{"compound": "low-density a-InGaZnO₄ model with ρ = 4.75 g·cm⁻³", "system": "O atom (bonded to 2 In and 2 Zn; 3.76 Å from the defect) at interstitial H (charge +1; as a hydroxyl; nearest metals In at 2.6 Å, In at 2.6 Å, Ga at 2.8 Å, Zn at 3.4 Å and In at 3.5 Å)", "method": "DFT (r2SCAN)", "remark": "such values missed their lab check; a learned potential made the glass", "¹⁷O quadrupolar coupling constant C_Q [MHz]": 2.54, "electric field gradient asymmetry parameter": 0.83}
{"compound": "amorphous phase of In-Ga-Zn-O with 3:1:2 cation stoichiometry", "system": "O atom (bonded to 1 In and 3 Zn; 2.84 Å from the defect) at an O vacancy holding one H (charge +1; as H on metal; the missing O was bonded to 1 In, 1 Ga and 2 Zn; nearest metals Ga at 1.7 Å, In at 2.2 Å, Zn at 2.9 Å, Zn at 3.0 Å and Zn at 3.0 Å)", "method": "HSE06 on r2SCAN geometries", "remark": "such values missed their lab check; a learned potential made the glass; includes a lasting rearrangement of the glass", "¹⁷O quadrupolar coupling constant C_Q [MHz]": -3.43}
{"compound": "amorphous phase of In-Ga-Zn-O with 5:1:6 cation stoichiometry", "system": "O atom (bonded to 2 In and 2 Zn; 3.36 Å from the defect) at an O vacancy holding one H (charge -1; as H on metal; the missing O was bonded to 2 In and 2 Zn; nearest metals Zn at 2.0 Å, Zn at 2.1 Å, In at 2.1 Å, In at 2.3 Å and In at 3.7 Å)", "method": "LAK on r2SCAN geometries", "remark": "such values missed their lab check; a learned potential made the glass; metals trap two of the electrons, and in HSE06 such forms are almost never as stable as charge +1; includes a lasting rearrangement of the glass", "¹⁷O quadrupolar coupling constant C_Q [MHz]": 2.83}
{"compound": "a-InGaO (In:Ga = 2:1)", "system": "O atom (bonded to 3 In and 1 Ga; 2.61 Å from the defect) at interstitial H (charge -1; as H on metal; nearest metals In at 1.9 Å, In at 1.9 Å, Ga at 2.5 Å, Ga at 2.6 Å and In at 3.2 Å)", "method": "DFT (r2SCAN)", "remark": "such values missed their lab check; a learned potential made the glass; usually not the lowest form at this charge; includes a lasting rearrangement of the glass", "¹⁷O quadrupolar coupling constant C_Q [MHz]": -2.69, "electric field gradient asymmetry parameter": 0.88}
{"compound": "amorphous phase of In-Ga-Zn-O with 4:2:3 cation stoichiometry", "system": "O atom (bonded to 3 In and 1 Ga; to 3 In without the defect; 3.32 Å from the defect) at an O vacancy (charge +2; the missing O was bonded to 2 In, 1 Ga and 1 Zn; nearest metals Zn at 1.8 Å, Ga at 2.5 Å, In at 2.6 Å, In at 2.7 Å and Zn at 3.5 Å)", "method": "LAK on r2SCAN geometries", "remark": "such values missed their lab check; a learned potential made the glass; the structure isn't a minimum in HSE06", "¹⁷O quadrupolar coupling constant C_Q [MHz]": 1.10}
{"compound": "amorphous In2O3", "system": "O atom (bonded to 4 In; 2.56 Å from the defect) at an O vacancy holding two H (charge +2; as one H on metal and a hydroxyl; the missing O was bonded to 4 In; nearest metals In at 2.1 Å, In at 2.5 Å, In at 2.8 Å, In at 2.9 Å and In at 3.5 Å)", "method": "HSE06 on r2SCAN geometries", "remark": "such values missed their lab check; a learned potential made the glass", "¹⁷O quadrupolar coupling constant C_Q [MHz]": 3.55}
{"compound": "amorphous In-Ga oxide (In:Ga = 3:1)", "system": "O atom (bonded to 3 Ga; 3.02 Å from the defect) at an O vacancy (charge 0; the missing O was bonded to 1 In and 2 Ga; nearest metals Ga at 1.5 Å, In at 1.9 Å, Ga at 2.4 Å, Ga at 2.7 Å and Ga at 3.5 Å)", "method": "DFT (r2SCAN)", "remark": "such values missed their lab check; a learned potential made the glass", "¹⁷O quadrupolar coupling constant C_Q [MHz]": 7.12, "electric field gradient asymmetry parameter": 0.40}
{"compound": "amorphous phase of In-Ga-Zn-O with 3:2:1 cation stoichiometry", "system": "O atom (bonded to 2 Ga and 1 Zn; 3.99 Å from the defect) at an O vacancy (charge 0; the missing O was bonded to 2 In and 2 Ga; nearest metals In at 1.9 Å, Ga at 2.2 Å, In at 2.3 Å, Ga at 2.4 Å and In at 2.9 Å)", "method": "DFT (r2SCAN)", "remark": "such values missed their lab check; a learned potential made the glass; the sign means little, as η is near 1", "¹⁷O quadrupolar coupling constant C_Q [MHz]": -4.07, "electric field gradient asymmetry parameter": 0.90}
{"compound": "amorphous phase of In-Ga-Zn-O with 1:3:2 cation stoichiometry", "system": "O atom (bonded to 2 Ga and 2 Zn; 2.94 Å from the defect) at an O vacancy (charge 0; the missing O was bonded to 1 In, 1 Ga and 1 Zn; nearest metals Zn at 1.5 Å, Ga at 1.6 Å, In at 2.5 Å, Ga at 3.1 Å and Ga at 3.1 Å)", "method": "HSE06 on r2SCAN geometries", "remark": "such values missed their lab check; a learned potential made the glass", "¹⁷O quadrupolar coupling constant C_Q [MHz]": -2.73}